| Compound | System | Method | Result |
|---|---|---|---|
| wurtzite GaN | C-on-N substitution (C<sub>N</sub>) | r2SCAN, against HSE06's band edges | deepest defect energy level (above the VBM or below the CBM, whichever is closer) 1.14 eV; acceptor transition level of the dopant relative to the valence-band maximum 1.14 eV |
| monoclinic Ga<sub>2</sub>O<sub>3</sub> | Li-on-Ga substitution (Li<sub>Ga</sub>) | r2SCAN, against HSE06's band edges | deepest defect energy level (above the VBM or below the CBM, whichever is closer) 1.95 eV |